VZr<sub>2</sub>HfTe<sub>8</sub> [P2/m, monoclinic], neutral Te monovacancy (site 2 of 4), 24-atom simulation cell / r2SCAN+D3(BJ) (remark: doubtful) / electronic density of states near the Fermi level (within about 0.4 eV): 0.478 states/eV per atom / electron spin polarization in an energy window around E<sub>F</sub>: 42.27 % / net spin magnetization integrated over the cell: 4.412 μB
ZnCdSiO<sub>4</sub> [Cm, monoclinic], neutral Zn monovacancy (6-fold site), 28-atom simulation cell / BLYP+D3 / net spin magnetization integrated over the cell: 1.989 μB / maximum local spin moment: 0.443 μB
AuRu<sub>2</sub>Sc<sub>3</sub> [P4/mmm, tetragonal] / HISS / electronic density of states near the Fermi level (within about 0.2 eV): 0.373 states/eV per atom
Sr<sub>5</sub>Ge<sub>2</sub>Sb [Fmmm, orthorhombic] / DFT-PBEsol / electronic density of states near the Fermi level (within about 0.4 eV): 0.341 states/eV per atom
SiSn [P6<sub>3</sub>mc, hexagonal], (11-20) face, 8.4 Å thick hydrogen-passivated film / DFT-r2SCAN / E<sub>vac</sub> − E<sub>VBM</sub>: 4.9 eV
Ga<sub>6</sub>Ti<sub>10</sub>N [P-31m, trigonal] / r2SCAN+SOC / electronic density of states near the Fermi level (within about 0.4 eV): 0.840 states/eV per atom
stannite HgCu<sub>2</sub>GeS<sub>4</sub>, Mn dopant on a Cu site, 1/8 substitution / DFT-r2SCAN / ΔE<sub>sub</sub>: -0.3 eV
Pt<sub>3</sub>VLa<sub>2</sub>Si<sub>4</sub> [P-4m2, tetragonal] / DFT-HSE06 / electronic density of states near the Fermi level (within about 0.4 eV): 0.339 states/eV per atom / electron spin polarization in an energy window around E<sub>F</sub>: -5.23 % / maximum local spin moment: 2.369 μB
WN [Pm-3m] / rMS-RPBEl / electronic density of states near the Fermi level (within about 0.4 eV): 0.283 states/eV per atom
ZnAu<sub>5</sub>Sr [I-4m2, tetragonal], (100) face, film thickness 10.7 Å / DFT-r2SCAN / mean nearest-neighbor separation: 2.791 Å / z<sub>max</sub> − z<sub>min</sub> of the slab's atomic positions: 9.758 Å / min. internuclear distance: 2.624 Å
TiMnNa<sub>2</sub>S<sub>4</sub> [P2/m, monoclinic], Ag dopant on a Mn site, 1/4 substitution / v2-sregTM / electronic density of states near the Fermi level (within about 0.4 eV): 0.311 states/eV per atom / electron spin polarization in an energy window around E<sub>F</sub>: 12.69 % / net spin magnetization integrated over the cell: 4.533 μB / maximum local spin moment: 4.127 μB
In<sub>2</sub>ZnCu<sub>2</sub>Se<sub>5</sub> [Cm, monoclinic] / SG4 (remark: doubtful: it includes the strain energy of another functional's geometry) / E<sub>f</sub>: -0.4 eV atom⁻¹
In<sub>3</sub>YLa<sub>2</sub>Te<sub>6</sub> [C2/m, monoclinic] / PET-OMat-S (machine-learned potential) (remark: without LO-TO splitting) / ω<sub>max</sub>(Γ): 149 1/cm
LaCsTe<sub>2</sub> [R-3m, rhombohedral], (11-20) face, film thickness 14.1 Å / DFT-HSE06 / calculated E<sub>g</sub>^dir: 2.196 eV
ZrMn6Sn6 [P6/mmm], Cd substituting for Sn (site 2 of 3), 1 in 18 / DFT-r2SCAN (remark: doubtful) / ΔE<sub>sub</sub>: 0.2 eV
H<sub>2</sub>P<sub>2</sub>ZrO<sub>6</sub> [P-3, trigonal], two-dimensional crystal, 2-layer / HISS / E<sub>vac</sub> − E<sub>VBM</sub>: 8.6 eV
Zn<sub>12</sub>CoMg [C2/m, monoclinic], (100) face, film thickness 10.4 Å / DFT-HSE06 / vacuum work function: 4.1 eV
Sb<sub>2</sub>Se<sub>2</sub>S, two-dimensional crystal / DFT (LDA) (remark: doubtful) / conduction band minimum below the vacuum level: 4.8 eV
BiMnCsCl<sub>6</sub> [P312, trigonal], (11-20) face, film thickness 10.2 Å / DFT-PBEsol / surface energy σ: 0.2 J/m^2
BiRb<sub>3</sub>S<sub>4</sub> [I-43m, cubic] / TASK / directionally averaged hole effective mass (harmonic mean): 2.568 mₑ
In<sub>2</sub>Y<sub>6</sub>C [Fm-3m, cubic], Si dopant on a C site, 1/4 substitution / DFT (LDA) / electronic density of states near the Fermi level (within about 0.4 eV): 0.711 states/eV per atom
Ni3ZnSi2 [P6/mmm], Pd substituting for Ni, 1 in 18 / SevenNet-0 (machine-learned potential) / ΔE<sub>sub</sub>: -0.1 eV
Al<sub>8</sub>Rh<sub>7</sub>Co [I4/mmm, tetragonal], dopants close together / DFT-r2SCAN / minimum Co–Co separation: 2.949 Å
Al<sub>5</sub>In<sub>3</sub>PAs<sub>7</sub> [Cm, monoclinic], neutral native P interstitial, 48-atom simulation cell / DFT-HSE06 / calculated widest band gap in the vicinity of the Fermi level: 0.625 eV / calculated occupied-unoccupied gap: 0.000 eV
Ga<sub>2</sub>Pt<sub>2</sub>Rh [P-3m1, trigonal], (10-10) face, film thickness 10.7 Å / DFT-r2SCAN / electronic density of states near the Fermi level (within about 0.2 eV): 0.276 states/eV per atom
MgCN<sub>2</sub> (magnesium cyanamide) [R-3m, rhombohedral], Ni dopant on a Mg site, 1/16 substitution / AM05 / calculated occupied-unoccupied gap: 1.259 eV
Nb<sub>4</sub>N<sub>5</sub> [I4/m, tetragonal], Ag dopant on a Nb site, 1/16 substitution / DFT-HSE06 (remark: doubtful: the cell isn't fully relaxed) / electronic density of states near the Fermi level (within about 0.4 eV): 0.106 states/eV per atom
AgSr<sub>2</sub> [I4/mcm, tetragonal], (101) face, film thickness 10.5 Å / DFT-r2SCAN / surface energy σ: 0.4 J/m^2
WTe2 [P-6m2] / HISS (remark: doubtful) / directionally averaged hole effective mass (harmonic mean): 0.504 mₑ
Zn<sub>5</sub>CdS<sub>5</sub>Se [Cm, monoclinic], neutral antisite Se on the S sublattice (site 1 of 5), 36-atom simulation cell / DFT-HSE06 / calculated widest band gap in the vicinity of the Fermi level: 2.484 eV / calculated occupied-unoccupied gap: 2.484 eV
CdCaBaPAs [Cmc2<sub>1</sub>, orthorhombic], (010) face, film thickness 8.6 Å / vdW-DF / calculated E<sub>g</sub>^dir: 0.747 eV
trirutile V<sub>2</sub>WO<sub>6</sub>, Ga dopant on a vanadium site, 1/8 substitution / DFT-r2SCAN / unit-cell parameter a: 4.621 Å / lattice constant c: 8.848 Å / average distance from the dopant site to its 6 nearest neighbors: 1.983 Å / relative change in volume per atom: -0.223 %